Calculated properties

dimolybdenum carbide [Pbcn], O bound to the Mo vacancy, O next to 5 Mo and 2 C / r2SCAN meta-GGA (remark: rough, from a coarse k-mesh) / trace of the relaxation volume tensor: 1.0 Å3